Calculated properties

Q: What does r2SCAN give for GaAl4N2As3 (I-4m2)?
A: The C33 is 148.3 GPa, the C44 is 69.10 GPa, the ν_VRH is 0.267, the Vickers hardness (empirical model) is 9.022 GPa, the polycrystalline P-wave velocity is 6.717 km/s and the transverse acoustic velocity vT in polycrystalline form is 3.788 km/s.

Task: estimate the r2SCAN result for Lu4FeCd3 (P4/mmm).
Answer: C33 88.89 GPa, C44 55.96 GPa, ν_VRH 0.290, polycrystalline P-wave velocity 3.451 km/s, transverse acoustic velocity vT in polycrystalline form 1.877 km/s and ΘD (elastic) 221.8 K

Task: estimate the r2SCAN result for Sr2IrPt3In4 (P-4m2).
Answer: C33 132.4 GPa, C44 14.89 GPa, ν_VRH 0.406, polycrystalline P-wave velocity 3.383 km/s, transverse acoustic velocity vT in polycrystalline form 1.345 km/s and ΘD (elastic) 159.6 K

Q: What does r2SCAN give for SrCd2Bi2 (P-3m1)?
A: The C33 is 58.12 GPa, the C44 is 10.26 GPa, the ν_VRH is 0.315, the polycrystalline P-wave velocity is 2.799 km/s, the transverse acoustic velocity vT in polycrystalline form is 1.453 km/s and the ΘD (elastic) is 151.4 K.

Q: What does PBEsol give for Zr6WPd (I4/mmm) (cell parameters taken from Nb6WPd)?
A: The C33 is 239.5 GPa, the C44 is 69.02 GPa, the ν_VRH is 0.420, the polycrystalline P-wave velocity is 4.936 km/s, the transverse acoustic velocity vT in polycrystalline form is 1.831 km/s and the ΘD (elastic) is 240.9 K.

Q: What does PBEsol give for LiReO4 (I41cd)?
A: The C33 is 39.36 GPa, the C44 is 13.78 GPa, the ν_VRH is 0.329, the polycrystalline P-wave velocity is 2.866 km/s, the transverse acoustic velocity vT in polycrystalline form is 1.447 km/s and the ΘD (elastic) is 196.3 K.

Task: estimate the HSE06 result for Cd2SeO (P-4m2).
Answer: C33 64.83 GPa, C44 18.39 GPa, ν_VRH 0.386, polycrystalline P-wave velocity 3.865 km/s, transverse acoustic velocity vT in polycrystalline form 1.667 km/s and ΘD (elastic) 201.9 K

Q: What does HSE06 give for Pd5Au (P4/mmm)?
A: The C33 is 183.4 GPa, the C44 is 52.30 GPa, the ν_VRH is 0.408, the polycrystalline P-wave velocity is 4.038 km/s, the transverse acoustic velocity vT in polycrystalline form is 1.593 km/s and the ΘD (elastic) is 216.2 K.

Q: What does PBEsol give for BiSeO (I4/mmm)?
A: The C33 is 114.5 GPa, the C44 is 5.30 GPa and the ν_VRH is 0.382.

Q: What does HSE06 give for LaAu2Cd2 (I4/mmm) (cell parameters taken from LaAu2Zn2)?
A: The C33 is 204.1 GPa, the C44 is 33.16 GPa and the ν_VRH is 0.419.

Q: What does PBEsol give for BiSO (I4/mmm)?
A: The C33 is 115.7 GPa, the C44 is 2.07 GPa and the ν_VRH is 0.396.

Task: estimate the r²SCAN+D3(BJ) result for SiSe2 (P-3m1).
Answer: C33 33.09 GPa, C44 9.82 GPa and ν_VRH 0.220

Q: What does PBEsol give for NiPdSi (P4/nmm)?
A: The C33 is 364.7 GPa, the C44 is 82.51 GPa, the ν_VRH is 0.339, the polycrystalline P-wave velocity is 5.989 km/s, the transverse acoustic velocity vT in polycrystalline form is 2.957 km/s and the ΘD (elastic) is 426.8 K.

Task: estimate the PBEsol result for LiGaCl4 (I-4).
Answer: C33 11.33 GPa, C44 5.32 GPa, ν_VRH 0.272, polycrystalline P-wave velocity 2.033 km/s, transverse acoustic velocity vT in polycrystalline form 1.137 km/s and ΘD (elastic) 125.5 K

Task: estimate the r2SCAN result for V2CrIr9 (P4/mmm).
Answer: C33 558.3 GPa, C44 273.3 GPa, ν_VRH 0.223, polycrystalline P-wave velocity 5.797 km/s, transverse acoustic velocity vT in polycrystalline form 3.462 km/s and ΘD (elastic) 475.2 K

Q: What does PBEsol give for TiZnGa (P63/mmc)?
A: The C33 is 203.4 GPa, the C44 is 96.29 GPa, the ν_VRH is 0.216, the polycrystalline P-wave velocity is 5.937 km/s, the transverse acoustic velocity vT in polycrystalline form is 3.571 km/s and the ΘD (elastic) is 478.9 K.

Q: What does HSE06 give for Ba2TaTiO6 (P4/mmm)?
A: The C33 is 315.0 GPa, the C44 is 107.3 GPa, the ν_VRH is 0.248, the polycrystalline P-wave velocity is 6.635 km/s, the transverse acoustic velocity vT in polycrystalline form is 3.841 km/s and the ΘD (elastic) is 537.6 K.

Task: estimate the r2SCAN result for LaPd6Pb (P4/mmm).
Answer: C33 179.5 GPa, C44 56.13 GPa, ν_VRH 0.343, polycrystalline P-wave velocity 4.077 km/s, transverse acoustic velocity vT in polycrystalline form 1.991 km/s and ΘD (elastic) 255.0 K

Q: What does r2SCAN give for W3Co2Al3 (P-62m)?
A: The C33 is 431.2 GPa, the C44 is 95.59 GPa, the ν_VRH is 0.350, the polycrystalline P-wave velocity is 5.239 km/s, the transverse acoustic velocity vT in polycrystalline form is 2.516 km/s and the ΘD (elastic) is 347.3 K.

Task: estimate the r2SCAN result for MoB-type WB.
Answer: C33 616.1 GPa, C44 243.4 GPa, ν_VRH 0.245, polycrystalline P-wave velocity 6.482 km/s, transverse acoustic velocity vT in polycrystalline form 3.766 km/s and ΘD (elastic) 571.1 K
Measurements on it find a Debye temperature of 391 K (calorimetric, low-temperature specific heat).

Task: estimate the PBEsol result for Ca2YSe3 (P-3m1) (on the lattice of Ca2YS3).
Answer: C33 141.0 GPa, C44 84.75 GPa, ν_VRH 0.281, polycrystalline P-wave velocity 5.709 km/s, transverse acoustic velocity vT in polycrystalline form 3.149 km/s and ΘD (elastic) 376.0 K

Q: What does PBEsol give for Ba6MgAu (I4/mmm)?
A: The C33 is 21.47 GPa, the C44 is 9.29 GPa, the ν_VRH is 0.237, the polycrystalline P-wave velocity is 2.304 km/s, the transverse acoustic velocity vT in polycrystalline form is 1.353 km/s and the ΘD (elastic) is 124.9 K.

Task: estimate the HSE06 result for NiMoF6 (R-3).
Answer: C33 82.84 GPa, C44 39.99 GPa, maximum local spin moment 1.804 Bohr magnetons, ν_VRH 0.107, polycrystalline P-wave velocity 3.801 km/s and transverse acoustic velocity vT in polycrystalline form 2.522 km/s

Q: What does SOGGA give for 9R-ZnS (R3m)?
A: The C33 is 149.1 GPa, the C44 is 28.44 GPa, the ν_VRH is 0.318, the polycrystalline P-wave velocity is 5.432 km/s, the transverse acoustic velocity vT in polycrystalline form is 2.805 km/s and the ΘD (elastic) is 350.1 K.
Experiment gives ZnS (phase not stated) a Poisson's ratio of 0.29, a longitudinal speed of sound of 5.47 km/s and a Debye temperature of 339 K. Experiment gives ZnS (sphalerite, F-43m) a transverse speed of sound of 2.56 km/s (mean value for mineral).